Simulation summary

EAM (force field) predicts that Ag$_5$Al$_4$ [P$\bar{1}$] (-1.5% uniaxial strain along [001]) has a mean atomic volume of 17 Å3/atom.
PBEsol predicts that VCo4Ge6 [I-42m] has a mean atomic volume of 14 Å3/atom.